First-principles data

At the HSE12s level, rhombohedral MoGeO2 [R-3m, rhombohedral] shows a calculated energy gap of 0.00 eV. According to r²SCAN+D3(BJ), trigonal HfSTe [P3m1, trigonal] (remark: without LO-TO splitting) has a top zone-centre optical mode of 297 cm^-1. At the DFT-LDA level, VNi6Bi [P4/mmm] (-1% biaxial strain in the (001) plane) (remark: doubtful: the average over energy may be far from the value at the Fermi level itself, and can even change the other way) shows a DOS within ~0.2 eV of EF of 0.807 states/eV per atom. According to HLE16, Ba2SrHf2O7 [I4/mmm] has a conduction-band effective mass of 0.64 mₑ. According to PET-OMat-S (machine-learned potential), tetragonal LaPtSi [I4_1md, tetragonal] (-0.5% biaxial strain parallel to (001)) has a mean atomic volume of 22.3 Å³ per atom. According to PET-OMat-S (machine-learned potential), orthorhombic Cs2VI3F [Immm, orthorhombic] (uniaxial strain ∥ [010]: +3%, transverse dimensions constant) (remark: without LO-TO splitting) has a top zone-centre optical mode of 266 cm^-1. According to PET-MAD-S 1.6 (machine-learned potential), rhombohedral Al5B2P2N5 [R3m, rhombohedral] has a mean atomic volume of 11.1 Å³ per atom. At the PET-OMAD-S (machine-learned potential) level, tetragonal ordered GaAs0.8Sb0.2 [I-4m2, tetragonal] shows a formation energy of -0.26 eV atom⁻¹. At the GGA-PBEsol level, AuNbF6 [Fm-3m] (remark: doubtful: the cell is unstable against strain in DFT) shows an elastic modulus C11 of 28.62 GPa, an elastic modulus C12 of 37.32 GPa and an elastic modulus C44 of -0.86 GPa. At the GGA-PBEsol level, tetragonal AgMn2GaTe4 [I-42m, tetragonal] (lattice fixed to that of AgMn2InTe4) (remark: without LO-TO splitting) shows a top zone-centre optical mode of 186 cm^-1. According to GGA-PBEsol, orthorhombic Hf2MnN [Cmcm, orthorhombic] has an incompressibility of 137 GPa. According to GGA-PBEsol, monoclinic Hf2N2Se [C2/m, monoclinic] has a mean atomic volume of 14.7 Å³ per atom. According to PET-OMAD-S+D3(BJ) (machine-learned potential), rhombohedral In7As6Sb [R3m, rhombohedral] has a formation energy of -0.10 eV atom⁻¹. At the GGA-PBEsol level, orthorhombic MgHg2O3 [Pmm2, orthorhombic] (remark: without LO-TO splitting) shows a top zone-centre optical mode of 556 cm^-1. At the GGA-PBEsol level, Sc2TaZn6 [P6/mmm] shows a mean atomic volume of 15.9 Å³ per atom. According to EAM (force field), Mo6PtAg [Pm-3] has a longitudinal wave speed cL in a polycrystal of 5.851 km/s, a speed of sound (shear waves, polycrystal) of 3.133 km/s and a Debye temperature (elastic) of 411.0 K. At the MACE-MPA-0 (machine-learned potential) level, Ca2MgN2 [C2/m] (remark: without LO-TO splitting) shows a top zone-centre optical mode of 523 cm^-1. At the r²SCAN level, rhombohedral BaTiF6 [R-3m, rhombohedral] (uniaxially strained by +2.4% along [11-20]) shows a wavenumber of the lowest-lying optical phonon at the Brillouin zone centre (negative if imaginary) of -26.88 cm^-1, a relative permittivity εr (electronic contribution, averaged over directions) of 2.509 and a long-wavelength index of refraction (isotropic average) of 1.584. At the SevenNet-0 (machine-learned potential) level, rhombohedral Cd3N2 [R-3c, rhombohedral] (remark: without LO-TO splitting) shows a top zone-centre optical mode of 400 cm^-1. According to HSE, ZrTiZn [I4mm] (on the lattice of ZrTiAg) (remark: without LO-TO splitting) has a top zone-centre optical mode of 238 cm^-1. According to DFT-LDA, triclinic Ca2Al7GaO14 [P1, triclinic] (remark: doubtful: it includes the strain energy of another functional's geometry) has a formation energy of -3.19 eV atom⁻¹. According to r²SCAN, tetragonal ScPd4ZnGa2 [P4/mmm, tetragonal] has a formation energy of -0.73 eV atom⁻¹. At the PET-MAD-S 1.6 (machine-learned potential) level, LiInAs [P-3m1] shows a mean atomic volume of 22.8 Å³ per atom. At the GGA-PBEsol level, Ni4MnCu3 [Fmm2] shows a magnetic moment of 0.60 μ_B/atom.